AlIrCaSi<sub>2</sub> in I-4m2, No. 119 was studied in r²SCAN, where its formation enthalpy equals -0.70 eV/atom.
Zn<sub>2</sub>Rh<sub>3</sub>Mn in Cmmm, No. 65 was studied in r²SCAN, where its formation enthalpy equals -0.46 eV/atom.
Within r²SCAN, Sc2Ga2Te in R-3m is found to have a formation enthalpy of -0.94 eV/atom.
BiRhSr in P2<sub>1</sub>/m, No. 11 was studied in r2SCAN+rVV10, where its formation enthalpy equals -0.58 eV/atom.
Ca3PuBr8 in R-3m was studied in r2SCAN+rVV10, where its formation enthalpy equals -2.15 eV/atom.
LaKTe<sub>4</sub> in P4/nbm, No. 125 was studied in r2SCAN+rVV10, where its formation enthalpy equals -1.19 eV/atom.
Within r²SCAN, Pt<sub>2</sub>ZrSc<sub>3</sub> in Pmc2<sub>1</sub>, No. 26 is found to have a formation enthalpy of -0.99 eV/atom.
CaY4Zn5 in P4/mmm was studied in r²SCAN, where its formation enthalpy equals -0.36 eV/atom.
Within r2SCAN+rVV10, Zr<sub>4</sub>InSe<sub>8</sub> in R-3m, No. 166 is found to have a formation enthalpy of -1.43 eV/atom.
BiTi<sub>8</sub> in I4/mmm, No. 139 was studied in r²SCAN, where its formation enthalpy equals -0.06 eV/atom.
In<sub>2</sub>CoSc<sub>5</sub> in Pbam, No. 55 was studied in r²SCAN, where its formation enthalpy equals -0.37 eV/atom.
Li<sub>2</sub>AlCO<sub>7</sub>P in P2<sub>1</sub>/m, No. 11 was studied in r²SCAN, where its formation enthalpy equals -2.43 eV/atom.